Simulation summary

| compound | symmetry | method | remark | ΔE_mix vs. Cm GaAl3N4 and Cm BAl3N4 [meV per atom] |
|---|---|---|---|---|
| GaBAl6N8 | Cm | PET-OMAD-S (machine-learned potential) | doubtful: the cell and its end members may not have kept one structure | 10.25 |